Within HSE06, the (100) surface of Ru2Co3 [C2/m] (3.6 Å film) is found to have a work function of 4.3 eV.
Within MS0, the (1 0 0) facet of lanthanum cobalt oxyphosphide (LaCoPO) [P4/nmm, tetragonal] (9.7 Å film) is found to have a work function of 3.5 eV.
Within HSE06, the (10-10) facet of Au2Cu3In [P-62m, hexagonal] (12.7 Å film) is found to have a work function of 4.7 eV.
The (0 0 1) facet of Au2Cu [I4/mmm, tetragonal] (5.5 Å film) was studied in r2SCAN+SOC, where its work function equals 5.0 eV.
Within HSE06, a (010)-oriented film of Sc6Se5Si (about 12 Å thick ({110} on the underlying cubic axes), with Al for the outermost Sc) is found to have a work function of 4.5 eV.
The (0 0 1) facet of dinickel boride (Ni2B) [Pnma, orthorhombic] (9.3 Å film) was studied in r2SCAN+rVV10, where its work function equals 5.0 eV.
Within v2-sregTM, a (11-20)-oriented film of CaGa2LaPd4 (about 9 Å thick, with Ba for the outermost Ca) is found to have a work function of 3.1 eV.
Within rev-vdW-DF2, the (1 0 0) facet of AgBaMg2Zn [I4mm, tetragonal] (6.8 Å film) is found to have a work function of 3.3 eV.
The (10-10) facet of GaRu3Sc4 [R-3m, rhombohedral] (3.9 Å film) was studied in r2SCAN+SOC, where its work function equals 3.1 eV.
The (0 1 0) facet of Ba3Ge4 [Immm, orthorhombic] (10.0 Å film) was studied in HISS, where its work function equals 3.1 eV.
Within r2SCAN, the (1 1 0) facet of MnTiVW [F-43m, cubic] (4.2 Å film) is found to have a work function of 4.5 eV.
The (10-10) surface of Sc3NiAl5 [P-62m] (5.8 Å film) was studied in r2SCAN, where its work function equals 3.7 eV.
A (11-20)-oriented film of AgCeGe (about 9 Å thick, with Nd for the outermost Ce) was studied in PBEsol, where its work function equals 3.7 eV.
Within r2SCAN+rVV10, the (0 0 1) facet of AlSe2Y3 [Immm, orthorhombic] (12.7 Å film) is found to have a work function of 2.8 eV.
Within r2SCAN+SOC, the (1 0 0) facet of Pd3Se2 [Cmcm, orthorhombic] (7.1 Å film) is found to have a work function of 5.0 eV.
Within HISS, the (111) surface of Ti2Rh6B [Fm-3m] (13.5 Å film) is found to have a work function of 5.1 eV.
Within HSE06, the (0 0 1) facet of MgN3Zr2 [Pnma, orthorhombic] (14.3 Å film) is found to have a work function of 2.3 eV.
The (0 1 0) facet of PdRu3Si3Zr2 [Amm2, orthorhombic] (16.3 Å film) was studied in r2SCAN, where its work function equals 3.7 eV.
Within PBEsol, the (10-10) facet of IrMg3Pt2Y3 [P-62m, hexagonal] (6.3 Å film) is found to have a work function of 3.4 eV.
The (1 0 0) facet of Ir2Ti [Cmmm, orthorhombic] (5.8 Å film) was studied in LDA, where its work function equals 4.6 eV.
Within r2SCAN, the (11-20) facet of AlCu2Sc4Zn [R-3m, rhombohedral] (7.0 Å film) is found to have a work function of 3.9 eV.
A (101)-oriented film of Au3MgZr2 (about 12 Å thick ({301} on the underlying tetragonal axes), with Ag for the outermost Au) was studied in optPBE-vdW, where its work function equals 4.0 eV.
Within r2SCAN+rVV10, the (1 0 0) facet of Ba2CuO3 [Immm, orthorhombic] (3.8 Å film) (remark: doubtful) is found to have a work function of 1.6 eV.
The (0 1 0) facet of Cs2Ge3Te5 [C2/m, monoclinic] (6.5 Å film) was studied in r2SCAN+rVV10, where its work function equals 4.1 eV.
Within BLYP, the (100) surface of CaRhGeSi2 [I4mm] (8.3 Å film) is found to have a work function of 3.7 eV.
Within HSE06, the (11-20) facet of CCrGaNb [P6_3mc, hexagonal] (4.5 Å film) is found to have a work function of 3.8 eV.
Within PBEsol+D3(BJ)-ATM, the (001) surface of NpSb [Fm-3m] (12.2 Å film) is found to have a work function of 4.3 eV.
The (100) surface of BaMnFeAs2 [I-4m2] (7.9 Å film) was studied in HSE03, where its work function equals 3.7 eV.
Within r2SCAN+SOC, a 2D slab of Cl4ORuTl is found to have a work function of 6.8 eV.
The (10-10) surface of RuZn2Si [P63/mmc] (6.9 Å film) was studied in r2SCAN+SOC, where its work function equals 4.2 eV.
The (100) surface of YAg2GaAl [P4/nmm] (8.3 Å film) was studied in EV93, where its work function equals 3.6 eV.
Within r2SCAN+SOC, a 2D slab of IrPt2S6 [C2/m, monoclinic] (2 layers) is found to have a work function of 6.2 eV.